{"formula": "one tungsten atom on an unsupported 1T-phase HfS2 monolayer with one sulfur vacancy on the upper side", "xc": "r2SCAN+rVV10", "remark": "not checked against measurements; assumes that the spin changes freely", "through-sheet diffusion barrier from the deepest site [eV]": 2.36}
{"formula": "gaseous Ge(SiMe3)Cl3", "case": "name: trichloro(trimethylsilyl)germane", "xc": "G0W0@ωB97X-D3(BJ)//ωB97X-D3(BJ)", "binding energy of occupied level 7, counted from the highest, with levels of like energy grouped [eV]": 14.2, "binding energy of occupied level 8, counted from the highest, with levels of like energy grouped [eV]": 14.6, "binding energy of occupied level 9, counted from the highest, with levels of like energy grouped [eV]": 15.1, "binding energy of occupied level 10, counted from the highest, with levels of like energy grouped [eV]": 16.1, "binding energy of occupied level 11, counted from the highest, with levels of like energy grouped [eV]": 18.0}
{"formula": "rock-salt MgO", "case": "Va_Mg defect, μ_tot(q = -1) = 1 μB, μ_tot(q = -2) = 0 μB", "xc": "DFT-HSE06", "trap level E_t − E_v (-/2-) [eV]": 1.06, "trap depth E_c − E_t (-/2-) [eV]": 5.48}
{"formula": "hydroxylated monoclinic HfO2(001) slab carrying 7.6 bridging OH groups per square nanometer", "case": "band of the antisymmetric Hf-O stretch of OH bonded to two Hf (mixed with the symmetric Hf-O stretch of OH bonded to two Hf; bend of OH bonded to two Hf; 4 modes per cell), in-plane cell area of 1.1 nm²", "xc": "r2SCAN+rVV10", "remark": "such values missed their lab check in r2SCAN+rVV10; less sure, as it couples to atoms that were held", "harmonic vibrational frequency (intensity-weighted average) [1/cm]": 520}